Computed values

Within DFT-LDA, CdPb₃Sn₂S₆ (Pm, #6) (remark: doubtful: it includes the strain energy of another functional's geometry) is found to have an excess enthalpy over a mechanical mixture of P21/m Pb₂SnS₃ and P21/m Cd₂SnS₃ of 17.82 meV per atom.

Within DFT (PBE), CdPbSnS₃ (Pm, #6) is found to have an excess enthalpy over a mechanical mixture of P21/m Pb₂SnS₃ and P21/m Cd₂SnS₃ of 19.78 meV per atom.